Simulation summary

Formula  Symmetry  System  Theory  E_f(VX) for the most electronegative element X [eV]  Vacancy-induced Δμ_tot [μB]
BaRb3H5  P-3m1  neutral missing H atom (VH)  r2SCAN meta-GGA  0.94  1
NaBiF4  P4/mmm  neutral F vacancy  r2SCAN meta-GGA  5.20  1